We ran r²SCAN on Nd2ONCl in P3m1 and found that its m_h (∥ ab) is 3.0 m₀ and its hole mass parallel to the c-axis is 20 m₀.